Calculated properties

Compound & Space group & Case & Functional & Remark & Result \\
\hline
MnWIr$_{6}$ & P$\bar{6}$m2 & - & DFT (r2SCAN) & not the ground state & ΔE$_{f}$ -0.29 eV per atom \\
Ni12AgSn3 & P4/mmm & Co substituting for Ni (site 1 of 5), 8.33% Co & hybrid DFT (HSE06) & - & mean density of states in a window of roughly ±0.4 eV centred on E$_{F}$ 0.260 states/eV per atom; spin polarisation in the vicinity of the Fermi level -5.07 %; cell spin magnetic moment 8.489 μ_B; maximum site-projected spin moment 2.224 μ_B \\